crystal & space group & system & theory & IP [eV] & measured \\
\hline
B1 caesium iodide(001) & - & 3.8 Å film & HSE06 hybrid DFT & 6.03 & CsI (Pm-3m): ionisation energy 6.45 eV (photoelectric threshold) \\
AlSc2N3(110) & I4/mmm & 6.6 Å film & DFT (PBE) & 3.61 & - \\